Within ωB97M(2)//PBE0-D3(BJ), the gas-phase reaction Mg(NEt2)2 + NH3 → Mg(NH2)(NEt2) + HNEt2 (remark: not checked against measurements) is found to have a molar enthalpy of reaction, Δ_rH_m, at 298 K of 3.7 kJ/mol.
Within CCSD(T)//PBE0-D3(BJ), the gas-phase reaction IrCl(cod) + NH3 → Ir(NH2)(cod) + HCl (cod: 1,5-cyclooctadiene) (remark: not checked against measurements; a species has a lower, rearranged form) is found to have a molar enthalpy of reaction, Δ_rH_m, at 298 K of 110.2 kJ/mol.